Computed values

We ran HSE06 on EuSe2 (I4/mcm) and found that its volume is 27.0 Å^3/atom.